* CaTi2O4-type magnesium aluminate, p-type carriers: HSE06+SOC thermopower S with 1e+18 carriers/cm³ at 900 K 835 μV K⁻¹, thermopower S with 1e+19 carriers/cm³ at 900 K 637 μV K⁻¹, thermopower S with 1e+20 carriers/cm³ at 900 K 439 μV K⁻¹, thermopower S with 1e+21 carriers/cm³ at 900 K 245 μV K⁻¹
* Hg₂Ge₂AsP₃ (space group C2), electron transport: r²SCAN+SOC (remark: The undoped crystal's own electrons and holes change the coefficient by 10 μV/K or more up to 10¹⁸ per cm³ at 600 K and up to 10¹⁸ at 900 K, and the second set's often at heavier doping and lower temperature too. Those values hang on the gap, and on giving electrons and holes the same relaxation time. r2SCAN usually makes a gap too narrow. HSE06 gives these bands a gap of 0.49 eV) thermopower S with 1e+18 carriers/cm³ at 900 K -80 μV K⁻¹, thermopower S with 1e+19 carriers/cm³ at 900 K -102 μV K⁻¹
* SrZrO3 (space group Cmcm), holes: HSE06+SOC thermopower S with 1e+18 carriers/cm³ at 900 K 848 μV K⁻¹, thermopower S with 1e+19 carriers/cm³ at 900 K 650 μV K⁻¹, thermopower S with 1e+20 carriers/cm³ at 900 K 452 μV K⁻¹, thermopower S with 1e+21 carriers/cm³ at 900 K 260 μV K⁻¹
* α-zinc pyrovanadate, electron transport: HSE06+SOC thermopower S with 1e+18 carriers/cm³ at 900 K -778 μV K⁻¹, thermopower S with 1e+19 carriers/cm³ at 900 K -580 μV K⁻¹, thermopower S with 1e+20 carriers/cm³ at 900 K -381 μV K⁻¹, thermopower S with 1e+21 carriers/cm³ at 900 K -181 μV K⁻¹
* Ga₄CdP₄S (space group R3m), electron transport: HSE06+SOC thermopower S with 1e+18 carriers/cm³ at 900 K -688 μV K⁻¹, thermopower S with 1e+19 carriers/cm³ at 900 K -490 μV K⁻¹, thermopower S with 1e+20 carriers/cm³ at 900 K -294 μV K⁻¹, thermopower S with 1e+21 carriers/cm³ at 900 K -118 μV K⁻¹
* Re₂MgSr₄O₁₂ (space group R-3m), electron transport: r²SCAN+SOC thermopower S with 1e+18 carriers/cm³ at 900 K -810 μV K⁻¹, thermopower S with 1e+19 carriers/cm³ at 900 K -612 μV K⁻¹, thermopower S with 1e+20 carriers/cm³ at 900 K -413 μV K⁻¹, thermopower S with 1e+21 carriers/cm³ at 900 K -214 μV K⁻¹
* SrIn (space group Fdd2), holes: r²SCAN+SOC (remark: The undoped crystal's own electrons and holes change the coefficient by 10 μV/K or more up to 10²⁰ per cm³ at 300 K, up to 10²¹ at 600 K and up to 10²¹ at 900 K, and the second set's often at heavier doping and lower temperature too. Those values, of which some even have their sign reversed, hang on the overlap, and on giving electrons and holes the same relaxation time. r2SCAN can close a real gap. HSE06 gives these bands no gap) thermopower S with 1e+18 carriers/cm³ at 900 K -70 μV K⁻¹, thermopower S with 1e+19 carriers/cm³ at 900 K -70 μV K⁻¹, thermopower S with 1e+20 carriers/cm³ at 900 K -61 μV K⁻¹, thermopower S with 1e+21 carriers/cm³ at 900 K 35 μV K⁻¹
* TiPb₃O₆ (space group Cmc2₁), electron transport: r²SCAN+SOC thermopower S with 1e+18 carriers/cm³ at 900 K -628 μV K⁻¹, thermopower S with 1e+19 carriers/cm³ at 900 K -437 μV K⁻¹, thermopower S with 1e+20 carriers/cm³ at 900 K -247 μV K⁻¹, thermopower S with 1e+21 carriers/cm³ at 900 K -86 μV K⁻¹
* ZrSrSi₂O₇ (space group P2₁/c), p-type carriers: r²SCAN+SOC (remark: The holes are so heavy that they may hop rather than move in bands, which the calculation assumes) thermopower S with 1e+18 carriers/cm³ at 900 K 794 μV K⁻¹, thermopower S with 1e+19 carriers/cm³ at 900 K 596 μV K⁻¹, thermopower S with 1e+20 carriers/cm³ at 900 K 398 μV K⁻¹, thermopower S with 1e+21 carriers/cm³ at 900 K 202 μV K⁻¹
* LaTaON2 (space group Fmmm), holes: r²SCAN+SOC (remark: The undoped crystal's own electrons and holes change the coefficient by 10 μV/K or more up to 10¹⁹ per cm³ at 900 K, and the second set's often at heavier doping and lower temperature too. Those values hang on the gap, and on giving electrons and holes the same relaxation time. r2SCAN usually makes a gap too narrow. HSE06 gives these bands a gap of 1.60 eV) thermopower S with 1e+18 carriers/cm³ at 900 K 230 μV K⁻¹, thermopower S with 1e+19 carriers/cm³ at 900 K 539 μV K⁻¹, thermopower S with 1e+20 carriers/cm³ at 900 K 353 μV K⁻¹, thermopower S with 1e+21 carriers/cm³ at 900 K 168 μV K⁻¹
* La₂NCl₃ (space group Ibam), electron transport: HSE06+SOC thermopower S with 1e+18 carriers/cm³ at 900 K -709 μV K⁻¹, thermopower S with 1e+19 carriers/cm³ at 900 K -511 μV K⁻¹, thermopower S with 1e+20 carriers/cm³ at 900 K -315 μV K⁻¹, thermopower S with 1e+21 carriers/cm³ at 900 K -134 μV K⁻¹
* CuSrSbTe₃ (space group P2₁/m), electron transport: r²SCAN+SOC (remark: The undoped crystal's own electrons and holes change the coefficient by 10 μV/K or more up to 10¹⁸ per cm³ at 600 K and up to 10¹⁹ at 900 K, and the second set's often at heavier doping and lower temperature too. Those values hang on the gap, and on giving electrons and holes the same relaxation time. r2SCAN usually makes a gap too narrow. HSE06 gives these bands a gap of 0.89 eV) thermopower S with 1e+18 carriers/cm³ at 900 K -108 μV K⁻¹, thermopower S with 1e+19 carriers/cm³ at 900 K -204 μV K⁻¹, thermopower S with 1e+20 carriers/cm³ at 900 K -184 μV K⁻¹, thermopower S with 1e+21 carriers/cm³ at 900 K -73 μV K⁻¹
* two-layer pseudowollastonite (calcium metasilicate) (space group C2/c), p-type carriers: HSE06+SOC thermopower S with 1e+18 carriers/cm³ at 900 K 811 μV K⁻¹, thermopower S with 1e+19 carriers/cm³ at 900 K 613 μV K⁻¹, thermopower S with 1e+20 carriers/cm³ at 900 K 414 μV K⁻¹, thermopower S with 1e+21 carriers/cm³ at 900 K 217 μV K⁻¹
* ordered Hf₀.₅Ti₀.₅O₂ (space group P1), electron transport: r²SCAN+SOC (remark: The electrons are so heavy that they may hop rather than move in bands, which the calculation assumes) thermopower S with 1e+18 carriers/cm³ at 900 K -804 μV K⁻¹, thermopower S with 1e+19 carriers/cm³ at 900 K -606 μV K⁻¹, thermopower S with 1e+20 carriers/cm³ at 900 K -407 μV K⁻¹, thermopower S with 1e+21 carriers/cm³ at 900 K -209 μV K⁻¹
* PdZnTeO₆ (space group P-31c), electron transport: HSE06+SOC thermopower S with 1e+18 carriers/cm³ at 900 K -799 μV K⁻¹, thermopower S with 1e+19 carriers/cm³ at 900 K -601 μV K⁻¹, thermopower S with 1e+20 carriers/cm³ at 900 K -403 μV K⁻¹, thermopower S with 1e+21 carriers/cm³ at 900 K -208 μV K⁻¹
* thorium oxyselenide (space group P4/nmm), electron transport: r²SCAN+SOC thermopower S with 1e+18 carriers/cm³ at 900 K -550 μV K⁻¹, thermopower S with 1e+19 carriers/cm³ at 900 K -362 μV K⁻¹, thermopower S with 1e+20 carriers/cm³ at 900 K -176 μV K⁻¹
* K3ZnH5 (space group I4/mcm), holes: HSE06+SOC thermopower S with 1e+18 carriers/cm³ at 900 K 766 μV K⁻¹, thermopower S with 1e+19 carriers/cm³ at 900 K 568 μV K⁻¹, thermopower S with 1e+20 carriers/cm³ at 900 K 370 μV K⁻¹, thermopower S with 1e+21 carriers/cm³ at 900 K 177 μV K⁻¹
* BaSrYNbO6 (space group P-1), holes: r²SCAN+SOC thermopower S with 1e+18 carriers/cm³ at 900 K 887 μV K⁻¹, thermopower S with 1e+19 carriers/cm³ at 900 K 688 μV K⁻¹, thermopower S with 1e+20 carriers/cm³ at 900 K 490 μV K⁻¹, thermopower S with 1e+21 carriers/cm³ at 900 K 292 μV K⁻¹
* Ba2ZnZrS5 (space group Cmc21), electrons: HSE06+SOC thermopower S with 1e+18 carriers/cm³ at 900 K -613 μV K⁻¹, thermopower S with 1e+19 carriers/cm³ at 900 K -415 μV K⁻¹, thermopower S with 1e+20 carriers/cm³ at 900 K -219 μV K⁻¹, thermopower S with 1e+21 carriers/cm³ at 900 K -53 μV K⁻¹
* CaBi2Te4 (space group R-3m), electrons: HSE06+SOC thermopower S with 1e+18 carriers/cm³ at 900 K -83 μV K⁻¹, thermopower S with 1e+19 carriers/cm³ at 900 K -140 μV K⁻¹, thermopower S with 1e+20 carriers/cm³ at 900 K -125 μV K⁻¹
* Ba2La2O5 (space group Pnma), electrons: r²SCAN+SOC thermopower S with 1e+18 carriers/cm³ at 900 K -567 μV K⁻¹, thermopower S with 1e+19 carriers/cm³ at 900 K -370 μV K⁻¹, thermopower S with 1e+20 carriers/cm³ at 900 K -183 μV K⁻¹, thermopower S with 1e+21 carriers/cm³ at 900 K -44 μV K⁻¹
* Zn2GeF6 (space group P-31m), electrons: r²SCAN+SOC thermopower S with 1e+18 carriers/cm³ at 900 K -585 μV K⁻¹, thermopower S with 1e+19 carriers/cm³ at 900 K -388 μV K⁻¹, thermopower S with 1e+20 carriers/cm³ at 900 K -200 μV K⁻¹, thermopower S with 1e+21 carriers/cm³ at 900 K -78 μV K⁻¹
* ZnNaP (space group P4/nmm), p-type carriers: r²SCAN+SOC (remark: The undoped crystal's own electrons and holes change the coefficient by 10 μV/K or more up to 10¹⁸ per cm³ at 900 K, and the second set's often at heavier doping and lower temperature too. Those values hang on the gap, and on giving electrons and holes the same relaxation time. r2SCAN usually makes a gap too narrow. HSE06 gives these bands a gap of 1.75 eV) thermopower S with 1e+18 carriers/cm³ at 900 K 714 μV K⁻¹, thermopower S with 1e+19 carriers/cm³ at 900 K 528 μV K⁻¹, thermopower S with 1e+20 carriers/cm³ at 900 K 331 μV K⁻¹, thermopower S with 1e+21 carriers/cm³ at 900 K 143 μV K⁻¹
* Rb2CdO2 (space group Pbcn), holes: HSE06+SOC (remark: The holes are so heavy that they may hop rather than move in bands, which the calculation assumes) thermopower S with 1e+18 carriers/cm³ at 900 K 870 μV K⁻¹, thermopower S with 1e+19 carriers/cm³ at 900 K 672 μV K⁻¹, thermopower S with 1e+20 carriers/cm³ at 900 K 474 μV K⁻¹, thermopower S with 1e+21 carriers/cm³ at 900 K 276 μV K⁻¹